Simulation summary

formula	symmetry	case	functional	remark	theoretical band gap [eV]	experiment
CsPt2Zn3	Cmcm	-	r²SCAN	-	0.00	-
ZnIn$_{2}$SnP$_{4}$	I$\bar{4}$2m	-	HSE	-	1.52	-
MgSn2Se5	P2/c	-	HSE	-	0.88	-
Ru$_{2}$ZrGe	Fm$\bar{3}$m	-	HSE	-	0.65	-
LaTa$_{6}$Mo$_{2}$C$_{8}$	P$\bar{1}$	-	r²SCAN	-	0.00	-
BiPtTe	P3m1	-	r²SCAN	-	0.00	BiPtTe (pyrite type): band gap 0 eV (a metal, no gap)
Rb4LiSc2CuP4	P-42m	-	r2SCAN+rVV10	-	1.55	-
CdZnPBr	I2$_{1}$2$_{1}$2$_{1}$	-	HSE	-	2.27	-
CaSnF$_{6}$	P4$_{2}$/m	-	HSE	-	7.22	-
Ga$_{2}$SiTe	I$\bar{4}$2d	-	HSE06+D3	-	1.38	-
PmCrO3	Pnma	-	HSE	4f levels left out	4.41	-
GaAlSe3	Pnma	-	r2SCAN+rVV10	-	2.37	-
SrCu$_{2}$SiS$_{4}$	I$\bar{4}$2m	-	r²SCAN	-	1.72	SrCu2SiS4 (trigonal): band gap 3.04 eV
Mg$_{25}$Al$_{2}$O$_{28}$	R$\bar{3}$m	-	HSE	-	6.45	-
Ti5Re23Cu	Cm	no spin	r²SCAN	-	0.00	-
Mg$_{3}$Zn$_{8}$SiTe$_{12}$	P1	-	HSEsol	-	1.37	-